Computed values

Compound, Symmetry, experiment, Method, Calculated band gap [eV]
rubidium palladium oxide Rb2PdO2, "Immm, #71", -, r2SCANh, 2.50
cadmium indium bismuth oxide Cd2InBiO6, "R3, #146", -, GW (G0W0 from r2SCAN), 1.18
Ru-Au compound Ru5Au, "P4/mmm, #123", -, DFT-PBEsol, 0.00
SrCaSSe, "R3m, #160", -, SCAN+rVV10, 2.57
Y6AsP4Bi, "C2/m, #12", -, SCAN, 0.00
Ba-Sc-Bi compound Ba3Sc2Bi4, "C2/m, #12", -, r2SCANh, 1.00
Mn4FePtNi4, P4mm, -, PBEsol+DMFT, 0.00
Nb-Pt compound NbPt, "Pnma, #62", "NbPt (phase not stated): band gap 0 eV (a metal, no gap)", DFT-HSE06, 0.00